PBEsol predicts that Lu-doped wurtzite GaN with Lu on 33.3% of cation sites ((0001) thin film, in-plane biaxial strain -3%, one Ga₃₂Lu₁₆N₄₈ quasirandom supercell, homogeneous ferroelectric switching along the path through the planar h-BN-like configuration) (remark: the same calculation in r2SCAN+rVV10 missed its lab check; real films switch at far lower fields) has an E_c,int from the path's maximum slope, forward direction of 42.8 MV/cm and a homogeneous-switching coercive field from the path's steepest slope, backward of 44.6 MV/cm. RPBE on rescaled rev-vdW-DF2 geometries predicts that in-diffusion of Cl at Si/Ti-terminated C54-TiSi₂(131) (axes a < b < c, 1.4 Cl atoms/nm², from its most stable site on the surface to that 2.15 to 4.3 Å deep) (remark: not checked against measurements; the saddle leads to a state with a displaced host atom) has an overall activation energy (no ZPE) of 6.69 eV. LAK on r2SCAN geometries gives an O atom (bonded to 1 In and 2 Ga at 1.84 to 2.12 Å) in a-In-Ga-O (cation ratio In:Ga = 3:1) (defect-free quenched configuration #6) (remark: such values missed their lab check; a learned potential made the glass) a ¹⁷O quadrupole coupling constant (C_Q) of 4.22 MHz. PBEsol gives the band of the O-H stretch of OH bonded to Si (one mode per cell) at the reacting site after the step O-SiMe3* + AlCl3 → O-AlCl2* + SiMe3Cl (earlier: SiMe3(NMe2) binds at O-H and loses NMe2 as HNMe2) on hydroxylated α-cristobalite SiO₂(101) (single silanols, 4.9 OH/nm²) (1.6 nm² surface cell) (remark: the product may have lower forms) an average length of the stretching bonds of 0.975 Å. rev-vdW-DF2//r2SCAN+rVV10 predicts that Hf(NMe2)4 adsorbed on AlN(0001), with OH on three in four of the top Al atoms and H2O on the rest (coverage 1.00 per nm², reacted: HfC8H26N4 (with H2 from the surface, on O), 1 C-H bond opened and 1 N-H bond formed) (remark: not checked against measurements; the slab has an unscreened polarization field; the surface is metastable, as it has a lower form; other products may be lower) has an adsorption energy with surface reaction, referenced to the gas-phase molecule (exothermic negative) of -1.83 eV. rev-vdW-DF2 predicts that the decomposition of SiH₂Cl₂* to SiH₂Cl* + Cl* over Co/Si-terminated CoSi(100) in the presence of coadsorbed CO (3.4 nm⁻²) (supercell area of 1.17 nm²) (remark: not checked against measurements) has a Δ_rE for separately adsorbed species of -0.24 eV. rev-vdW-DF2//r2SCAN+rVV10 gives the reaction Y* + 3 F* + 2 HCl(g) → YFCl2(g) + 2 HF(g) at the added Y atom (originally bonded to 6 F) on YF₃(010) carrying one additional YF₃ formula unit (1.66 nm² supercell) (remark: r2SCAN+rVV10 missed its lab check on which materials etch) an overall reaction energy, normalized per atom removed of 3.17 eV. LAK ΔSCF on r2SCAN geometries predicts that a Zn atom (neighbours O at 1.88, 1.92, 2.12 and 2.16 Å; nearest metal Ga at 3.04 Å; 2.79 Å from the defect) at interstitial H (charge +1; as a hydroxyl; nearest metals In at 2.5 Å, Zn at 2.5 Å, Zn at 2.8 Å, In at 2.9 Å and In at 3.0 Å) in amorphous In-Ga-Zn oxide (In:Ga:Zn = 3:2:1) (remark: not checked against measurements; a learned potential made the glass; without the cell's charged background, about 0.2 eV higher per unit of positive charge) has an E_B(Zn 2p) − ⟨E_B(Zn 2p, defect-free film)⟩ of 0.39 eV. transition-state theory on r2SCAN-D4//PBE0-D3(BJ) gives the gas-phase reaction FeCp2 + HF → FeCpF + CpH (remark: not checked against measurements; the program warned about an electronic state; the products need a change of spin; the barrier from the reactants' complex may be much higher) a log10 of the rate per molecule in s⁻¹ at a co-reactant partial pressure of 100 Pa and 200 °C of -12.1. optB88-vdW on rev-vdW-DF2 geometries predicts that an ordered monolayer of the amine C8H19N (R-NH2 → RNH2*, R = octyl) on adsorbate-free wurtzite-structure ZnO(101̄0) (grafting density 4.47 molecules/nm², 3 per simulation cell) (remark: not checked against measurements) has a SAM formation energy per molecule vs the unfunctionalized surface and gas-phase precursor (negative if exothermic) of -2.21 eV. RPBE//rev-vdW-DF2 predicts that the reaction Ni(CH3CH(CH2)CH3)Cl* + H* → NiCl* + CH3CH(CH3)CH3* on Al-terminated NiAl(100) has an activation energy relative to the separately adsorbed reactants of 0.73 eV. r2SCAN+rVV10 predicts that a Si atom (bonded to H and 3 C) of intact adsorbed SiHMe3 on clean (1̄11)-oriented monoclinic ZrO₂ surface (at a coverage of 0.75/nm²) (remark: at best metastable, as a reacted form is lower) has a bond length d(Si-H) of 1.51 Å, a bond length d(Si-C) of 1.86 Å and a vertical offset Δz from the highest non-H atom of the pre-adsorption surface of 2.0 Å. r2SCAN predicts that Mo on In's site next to Zn on In's site in bixbyite In2O3 (Ia-3) (in its lowest form at each charge) (remark: the supercell may bias an open shell's anisotropy; not checked against measurements) has a P_min (q = +1, E_F at VBM), lowest principal value of the elastic dipole tensor P_ij (P > 0 for expansion) of -8.2 eV, an intermediate principal value of the elastic dipole tensor (positive = expansive) for charge state +1, Fermi level at the VBM of -6.3 eV and a maximum eigenvalue of the elastic dipole tensor P_ij for q = +1 and E_F = E_VBM (positive = expansive) of -5.2 eV. CCSD(T)//ωB97X-D3(BJ) predicts that the gas-phase ion-pair formation e⁻ + MoMe6 → MoMe5⁺ (rearranged) + CH3⁻ + e⁻ (remark: not checked against measurements) has a thermochemical reaction threshold ΔE(0 K) of 7.74 eV. HSE06 gives Pt at the Ga position in cubic gallium(III) phosphide (net magnetization 1 μB (q = 0), 0 μB (q = -1)) (remark: the spin is unsure; a lower electronic state was found; such values missed their lab check) an E_rel (q = 0, from the q = -1 geometry) of 0.22 eV, a mean number of phonons emitted (Huang–Rhys factor) on relaxing in charge state 0 from the charge -1 geometry of 16, an energy of the effective phonon mode at charge 0, 1D configuration coordinate for the 0/-1 transition of 13 meV, an E_rel (q = -1, from the q = 0 geometry) of 0.19 eV, a mean number of phonons emitted (Huang–Rhys factor) on relaxing in charge state -1 from the charge 0 geometry of 15 and an energy of the effective phonon mode at charge -1, 1D configuration coordinate for the 0/-1 transition of 12 meV. DD-PBE0 on HSE06 geometries predicts that Be at the Ga position adjacent to S at the O position in β-gallia (C2/m, No. 12) (charge 0, spin 1/2, on the Ga site with 4 O at a mean 1.84 Å and the O site with 3 Ga at a mean 1.91 Å, about Cs symmetry, nucleus: S with 1 Be at 2.17 Å and 2 Ga at 2.32 Å, part of the defect and with the most spin) (remark: this charge is never the stable one) has a ³³S quadrupolar coupling constant C_Q of -38.4 MHz and a Voronoi spin population of the atom of 0.744 electrons.